DFT results

Crystal & Symmetry & System & Method & Remark & Result \\
\hline
intermetallic ZrIn$_{2}$Al & I4/mmm & - & r2SCAN & - & density of electronic states g(E) within roughly 0.2 eV on either side of the Fermi level 0.319 states/eV per atom; avg. Fermi velocity v$_{F}$ 6.846 10⁵ m/s \\
LaRu$_{2}$GeN & Cmcm & - & r2SCAN & - & density of electronic states g(E) within roughly 0.2 eV on either side of the Fermi level 0.451 states/eV per atom \\
CaPtPdIn & F-43m & (110) surface, 4.7 Å film & PBEsol & doubtful & density of electronic states g(E) within roughly 0.2 eV on either side of the Fermi level 0.333 states/eV per atom \\
niobium manganese phosphide NbMn$_{4}$P$_{2}$ & P4$_{2}$/mnm & (100) slab, 10.0 Å film & r2SCAN & - & density of electronic states g(E) within roughly 0.2 eV on either side of the Fermi level 0.610 states/eV per atom; spin polarization near the Fermi level -9.94 %; maximum local spin moment 4.161 Bohr magnetons \\
tungsten chromium boride WCrB & Pnma & (100) slab, 8.8 Å film & HSE06 & - & density of electronic states g(E) within roughly 0.2 eV on either side of the Fermi level 0.442 states/eV per atom \\
tantalum tin selenide TaSnSe$_{2}$ & P6$_{3}$/mmc & (11$\bar{2}$0) slab, 8.5 Å film & PBEsol & doubtful & density of electronic states g(E) within roughly 0.2 eV on either side of the Fermi level 0.336 states/eV per atom \\
calcium rhodium indium germanide Ca$_{3}$RhIn$_{3}$Ge$_{2}$ & - & (10$\bar{1}$0)-oriented slab, about 13 Å thick (on the ordered crystal's own axes), with Ba for the outermost Ca & HSE06 & - & density of electronic states g(E) within roughly 0.2 eV on either side of the Fermi level 0.525 states/eV per atom \\
Hf$_{2}$CSb & P6$_{3}$/mmc & - & BEEF-vdW & - & density of electronic states g(E) within roughly 0.2 eV on either side of the Fermi level 0.471 states/eV per atom \\
PdNiSn & - & (010) film, about 9 Å thick (on the ordered crystal's own axes) & r2SCAN & - & density of electronic states g(E) within roughly 0.2 eV on either side of the Fermi level 0.563 states/eV per atom \\
intermetallic Au$_{4}$Ag$_{5}$ (110) & I4/mmm & 18.3 Å film & WC & - & density of electronic states g(E) within roughly 0.2 eV on either side of the Fermi level 0.256 states/eV per atom \\
intermetallic Mo$_{4}$Cr$_{5}$ (110) & I4/mmm & 18.9 Å film & MS1 & - & density of electronic states g(E) within roughly 0.2 eV on either side of the Fermi level 0.764 states/eV per atom \\
calcium iridium oxide CaIrO$_{3}$ & R$\bar{3}$ & (0001) slab, 14.5 Å film & HSE06 & - & density of electronic states g(E) within roughly 0.2 eV on either side of the Fermi level 0.100 states/eV per atom; spin polarization near the Fermi level -100 %; maximum local spin moment 0.598 Bohr magnetons \\
cadmium oxide CdO & - & (110)-oriented slab, about 11 Å thick, with Hg for the outermost Cd & r2SCAN & - & density of electronic states g(E) within roughly 0.2 eV on either side of the Fermi level 0.126 states/eV per atom \\
palladium zinc boride Pd$_{6}$Zn$_{2}$B & - & (111)-oriented slab, about 9 Å thick (on the ordered crystal's own axes) & PBEsol & doubtful & density of electronic states g(E) within roughly 0.2 eV on either side of the Fermi level 0.269 states/eV per atom \\
intermetallic TiAl$_{2}$ (010) & Pmmn & 3.7 Å film & r2SCAN & - & density of electronic states g(E) within roughly 0.2 eV on either side of the Fermi level 1.237 states/eV per atom \\
magnesium rhodium silicide Mg$_{2}$Rh$_{2}$Si & P4/mbm & (100) slab, 12.1 Å film & r2SCAN+SOC & - & density of electronic states g(E) within roughly 0.2 eV on either side of the Fermi level 0.533 states/eV per atom \\
Ni3Al2 & Fdd2 & (100) surface, 4.2 Å film & r2SCAN+rVV10 & - & density of electronic states g(E) within roughly 0.2 eV on either side of the Fermi level 0.879 states/eV per atom \\
Ag2CuIn4 & C2/m & (110) surface, 12.2 Å film & r2SCAN & doubtful & density of electronic states g(E) within roughly 0.2 eV on either side of the Fermi level 0.411 states/eV per atom \\
Ti6Ir5 & Cmmm & (010) surface, 6.3 Å film & PBEsol & - & density of electronic states g(E) within roughly 0.2 eV on either side of the Fermi level 0.734 states/eV per atom \\
zirconium cobalt silicide ZrCoSi & P4/nmm & (100) slab, 16.7 Å film & LDA & - & density of electronic states g(E) within roughly 0.2 eV on either side of the Fermi level 0.802 states/eV per atom \\
intermetallic YPtAg$_{2}$ & I4/mmm & - & r2SCAN+SOC & - & density of electronic states g(E) within roughly 0.2 eV on either side of the Fermi level 0.312 states/eV per atom; avg. Fermi velocity v$_{F}$ 6.150 10⁵ m/s \\
intermetallic AgCuSn & F$\bar{4}$3m & - & PBEsol & - & density of electronic states g(E) within roughly 0.2 eV on either side of the Fermi level 0.353 states/eV per atom; avg. Fermi velocity v$_{F}$ 11.73 10⁵ m/s; G$_{VRH}$ 23.56 GPa; VRH-averaged elastic modulus E 65.21 GPa; c$_{11}$ 122.5 GPa; c$_{12}$ 78.85 GPa \\
Ta$_{2}$NbCN$_{2}$ & P3m1 & - & PBEsol & - & density of electronic states g(E) within roughly 0.2 eV on either side of the Fermi level 0.407 states/eV per atom; G$_{VRH}$ 217.7 GPa; VRH-averaged elastic modulus E 536.5 GPa; c$_{11}$ 610.6 GPa; c$_{12}$ 205.4 GPa; c$_{13}$ 135.8 GPa \\
Mg3Y2Cu & P63/mmc & (10-10) surface, 10.2 Å film & PBEsol & - & density of electronic states g(E) within roughly 0.2 eV on either side of the Fermi level 1.035 states/eV per atom \\
rhodium platinum germanide RhPtGe$_{2}$ & Pmn2$_{1}$ & - & r2SCAN+SOC & - & density of electronic states g(E) within roughly 0.2 eV on either side of the Fermi level 0.164 states/eV per atom \\
Ta5Se2 & I4/mmm & sheet, 2 layers & rev-vdW-DF2 & - & density of electronic states g(E) within roughly 0.2 eV on either side of the Fermi level 0.674 states/eV per atom \\
intermetallic Au$_{4}$Al$_{3}$ (110) & I4/mmm & 12.2 Å film & PBEsol & doubtful & density of electronic states g(E) within roughly 0.2 eV on either side of the Fermi level 0.308 states/eV per atom \\
Hf5TaFe4 & P4/mmm & - & PBEsol & - & density of electronic states g(E) within roughly 0.2 eV on either side of the Fermi level 0.580 states/eV per atom \\
intermetallic LaNi$_{2}$Zn$_{5}$ & - & (010)-oriented slab, about 7 Å thick (on the ordered crystal's own axes), with Mg for the outermost Zn & SCAN+rVV10 & - & density of electronic states g(E) within roughly 0.2 eV on either side of the Fermi level 0.586 states/eV per atom \\
manganese cobalt oxide Mn$_{2}$CoO$_{6}$ & P$\bar{3}$1m & two-dimensional structure, 1 layer & rVV10 & - & density of electronic states g(E) within roughly 0.2 eV on either side of the Fermi level 0.599 states/eV per atom; spin polarization near the Fermi level 2.79 %; maximum local spin moment 2.554 Bohr magnetons \\
PtAg5 & P4/mmm & (110) surface, 4.0 Å film & PBEsol & doubtful & density of electronic states g(E) within roughly 0.2 eV on either side of the Fermi level 0.431 states/eV per atom \\
BaCaZn & I4mm & (110) surface, 13.6 Å film & PBEsol & - & density of electronic states g(E) within roughly 0.2 eV on either side of the Fermi level 0.982 states/eV per atom \\